According to DFT (r2SCAN), the recoil ejection of F from the surface of initially bare α-Al2O3(0001), then modified (added HF: 0.7 per nm²) (outward normal impulse on an outermost fluorine atom bound to 1 surface aluminum atom, 1.37 nm² simulation cell at 0 K) has a bond length d_F–Al to the substrate before the impulse of 1.66 angstrom, a pre-recoil Bader charge QB of the F that receives the kick of -0.86 e and an avg. Bader charge (bonded Al neighbors, pre-kick) of 2.49 e.